Calculated properties

At the r²SCAN+D3(BJ) level, Ba2Bi2O2Te3 (C2/m) shows a hole mass (harmonic mean over directions) of 0.339 m_e.